DFT results

crystal	symmetry	system	functional	remark	E_vac − E_CBM [eV]
KAuSe (potassium gold selenide)	Cmcm	(0 1 0) face, 12.2 Å thick film	LDA	-	2.68
NiMoO4 (nickel molybdenum oxide)	Cmcm	(1 1 0) face, 4.7 Å thick film	optB88-vdW	-	6.48
CsCl2 (cesium chloride)	C2/m	(0 1 0) face, 11.8 Å thick film	HSE03	-	3.50
NiBiO4	I41md	(110) surface, 4.7 Å film	r²SCAN	-	6.39
MoTlOCl4	C2	sheet, 1 layer	MS-PBEl	-	5.30
BaMgSnAs2 (barium magnesium tin arsenide)	Cmc2_1	(1 0 0) face, 9.1 Å thick film	GGA-PBEsol	-	2.75
Nb2Sn3S10 (niobium tin sulfide)	C2/m	two-dimensional structure, number of layers: 1	rev-vdW-DF2	-	5.71
LaScNiS3	P21/m	(010) surface, 5.6 Å film	HSE	-	3.61
beta-CdAg2I4	I-42m	(1 0 1) face, 17.0 Å thick film	r²SCAN	-	3.79
Cs2SrMnBr6 (cesium strontium manganese bromide)	P-3m1	(10-10) face, 6.7 Å thick film	r²SCAN+rVV10	-	2.27
CdO (cadmium oxide)	-	(110) thin film, thickness t ≈ 11 Å	r²SCAN	-	4.48
TlScGeCl6	-	(11-20) thin film, thickness: approx. 10 Å, indexing: ordered cell, substitution: F for outermost Cl	r²SCAN	-	3.41
HgPbO3 (mercury lead oxide)	R-3	(11-20) face, 8.7 Å thick film	MS1	-	6.28
K2TiBr4I2	C2/m	(001) surface, 6.2 Å film	rev-vdW-DF2	-	4.90
La3BiSe2 (lanthanum bismuth selenide)	P-3m1	(10-10) face, 7.6 Å thick film	r²SCAN	-	2.95
NaPoSe2	I4_1/amd	(1 1 0) face, 8.4 Å thick film	r²SCAN+SOC	-	4.35
beta-GaNaO2	-	(0 1 0) face, 3.6 Å thick film	HSE03	-	2.72
Fr5HF4	I4/m	(0 0 1) face, 6.1 Å thick film	GGA-PBEsol	-	0.75
Pb3SeTe2	Immm	(001) surface, 13.4 Å film	GGA-PBEsol	-	4.29
SnGeSSe	P2_1/m	two-dimensional structure, number of layers: 1	rev-vdW-DF2	-	3.94
Mn2GeI6	P-31m	two-dimensional structure, 2-layer	LDA	not the ground state	3.91
HfW2O8 (hafnium tungsten oxide)	P-3m1	two-dimensional structure, 3-layer	rev-vdW-DF2	-	5.44
NaCd2InS4 (sodium cadmium indium sulfide)	I-42m	(1 0 0) face, 15.1 Å thick film	MS1	-	4.29
Cd3Mg2STe4	R3m	(11-20) face, 4.5 Å thick film	HISS	-	2.97